Crystal & Symmetry & expt. & Theory & Result \\
\hline
wurtzite MgO & P63mc & MgO (rock-salt, Fm-3m): band gap 7.8 eV (approximate) & GW (G0W0@PBE) & calculated electronic band gap 5.5 eV \\
BaPbPI & Pmm2, orthorhombic & - & HSE06@PBE & calculated direct band gap 1.438 eV \\